Computed values

crystal & symmetry & system & method & remark & result \\
\hline
cubic Y2O3 & - & substitutional zinc on the yttrium site, 6-coordinate Y site, mean Y–O bond length 2.28 Å, spin-only moments 0 μB (charge -1) and 1 μB (charge -2) & HSE & it has rearranged away from the named sites; one charge is never the lowest (negative U); one vibration describes it poorly; such values missed their lab check & Huang–Rhys factor in charge state -1, starting from the geometry of charge state -2 89; effective phonon energy ħΩ in charge state -1, along the -1/-2 configuration coordinate 17 meV; effective phonon energy ħΩ in charge state -2, along the -1/-2 configuration coordinate 22 meV \\
alpha-Al2O3 & R-3c & Be on Al's site, charge +1, spin 1, about C1 symmetry, nucleus: Be with 3 O at 1.58 to 1.60 Å, part of the defect, 2.8 Å from the atom with the most spin & DD-PBE0 on HSE06 geometries & - & isotropic hyperfine coupling constant for ⁹Be 0.27 MHz; axial hyperfine constant (A∥ − a_iso)/2 of the ⁹Be nucleus -0.26 MHz; ⁹Be nuclear quadrupolar coupling constant C_Q 2.14 MHz; site spin magnetisation (Voronoi-cell integration) -0.003 electrons \\
gas-phase dipolar dissociation e⁻ + Mo(C2H4)(CO)3 → Mo(C2H4)(CO)2⁻ + CO⁺ + e⁻ & - & - & CCSD(T)//ωB97X-D3(BJ) & not checked against measurements & thermochemical threshold at 0 K 14.73 eV \\
HfO2 & Pca2_1, No. 29 & titanium–silicon complex (Ti_Hf–Si_Hf), charge +1, spin 1/2, about C1 symmetry, nucleus: O with 3 Hf at 2.00 to 2.23 Å, 2.79 Å from the atom with the most spin & HSE & a lower, rearranged state exists; the electron may be partly the host's own & ¹⁷O isotropic hyperfine coupling constant -6.86 MHz; ¹⁷O dipolar hyperfine coupling T (A∥ = a_iso + 2T) -6.09 MHz; nuclear quadrupole coupling constant of ¹⁷O 1.85 MHz; asymmetry parameter of the electric-field-gradient (EFG) tensor 0.46; site spin magnetisation (Voronoi-cell integration) 0.033 electrons; s-orbital spin population in the atom's PAW sphere 0.001 electrons \\
N_Si–H complex near the Si(001)/Si4O5N2 interface & - & located in Si, interface 1 at a distance of 2.1 Å & r²SCAN & one site in one model; includes a wider rearrangement of the stack; the passivant doesn't stay bonded at the defect; not checked against measurements & energy of the passivation reaction with respect to free H2 molecules, for a Fermi level at the center of the Si bandgap (negative values exothermic) -0.87 eV \\
amorphous phase of In-Ga-Zn-O with 2:1:3 cation stoichiometry & - & O atom (bonded to 1 In, 1 Ga and 1 Zn; 3.20 Å from the defect) at interstitial H (charge -1; as H on metal; nearest metals Ga at 1.6 Å, In at 1.9 Å, Zn at 2.7 Å, Zn at 3.0 Å and Ga at 3.2 Å) & r²SCAN & such values missed their lab check; a learned potential made the glass; usually not the lowest form at this charge & C_Q (e²qQ/h) of ¹⁷O 4.63 MHz; EFG tensor asymmetry 0.71 \\
α-cristobalite SiO2(101) surface with 4.9 single silanol groups per nm² & - & band of the Si-O stretch of O bonded to Al and Si (mixed with the Al-O stretch of O bonded to Al and Si; one mode per cell) at the reacting site after the step Al-O-H* + HfCl4 → Al-O-HfCl3* + HCl (earlier: AlMe3 monomer binds at O-H and loses Me as CH4, then H2O replaces the grafted group's Me with OH, releasing CH4 (twice)), supercell cross-section 1.6 nm² & GGA-PBEsol & not checked against measurements; the product may have lower forms; rough, from few k-points & infrared intensity per cell, sum of the two in-plane polarizations 220 km/mol \\
amorphous phase of In-Ga-Zn-O with 2:3:1 cation stoichiometry & - & Zn atom (neighbours O at 1.96, 2.06, 2.12 and 2.22 Å; H at 1.73 Å; nearest metal In at 2.87 Å; 1.73 Å from the defect) at an O vacancy with one H 2.3 Å away (charge 0; as H on metal; the missing O was bonded to 2 In and 1 Ga; the metals nearest to the vacant site are Ga at 1.6 Å, In at 1.9 Å, In at 3.3 Å, In at 3.4 Å and Ga at 3.6 Å) & HSE06 on r2SCAN geometries & a learned potential made the glass; this form is never the stable one in HSE06 & s-orbital spin population in the atom's PAW sphere 0.002 electrons; p-projected spin density integrated over the atomic PAW sphere 0.002 electrons; atomic d spin population ρ_d within the PAW radius 0.002 electrons \\